DFT results

cadmium diarsenide (space group I4₁22), manganese at the cadmium position, site fraction 1/16
functional: r2SCAN+rVV10
total spin moment ms of the cell: 5 μB
maximum atom-resolved spin moment: 4.479 μB

(112̄0)-oriented RuCo₂PtAl₄ surface (space group R3̄m), 6.2 Å thin film
functional: MACE-MPA-0 (machine-learned potential)
γ_surf: 1.78 J m⁻²

STO (space group Imma)
functional: DFT (r2SCAN)
unit cell dimension a: 5.522 Å
b: 7.805 Å
unit cell dimension c: 5.530 Å

Rb2MgZn2Se4 (space group C2/m)
functional: r2SCAN+rVV10
ΔEf: -1.20 eV/atom

La₆GeBi₂Te₃ (space group C2/m), neutral germanium antisite on the tellurium site (site 2 of 2), 36-atom simulation cell, with respect to the elemental phases
functional: r2SCAN+rVV10
remark: doubtful: it includes the strain energy of another functional's geometry
energy of formation: 1.75 eV

SiSSe (space group P2₁/c)
functional: HSE12
calculated band-gap energy: 4.21 eV

Sb₆S₄Te₅ (space group Cm), 2D form, 1-layer-thick film
functional: rVV10
cleaving energy: 0.40 J m⁻²

ZrTi5C6 (space group C2/m)
functional: optB88-vdW
density of states N(E) averaged over approximately EF ± 0.4 eV: 0.164 states/eV per atom

Ge5S2SeTe2 (space group Cm), P substituting for S (site 1 of 2), 25% P
functional: DFT (PBEsol)
remark: doubtful: the k-mesh, or the interpolation on it, may be too coarse
unit cell dimension a: 28.56 Å
b: 3.924 Å
unit cell dimension c: 4.122 Å
average distance from the impurity site to the 3 nearest atoms: 2.483 Å
lattice volume change on a per-atom basis: -1.966 %

MgTi2Pd9 (space group P4/mmm), neutral Pd vacancy (site 3 of 4), 48-atom cell
functional: rMS-RPBEl
density of states N(E) averaged over approximately EF ± 0.4 eV: 0.593 states/eV per atom

Ca₂LaCu (space group P4mm)
functional: hybrid DFT (HSE06)
density of states N(E) averaged over approximately EF ± 0.4 eV: 0.886 states/eV per atom

(112̄0)-oriented PtPdAgB surface (space group R3m), 6.1 Å thin film
functional: DFT (r2SCAN)
calculated band-gap energy: 0.00 eV